First-principles data

At the r2SCAN+rVV10 level, Ge₂S₃ (Pnma) shows a Ge–S nearest-neighbor distance of 2.37 Å.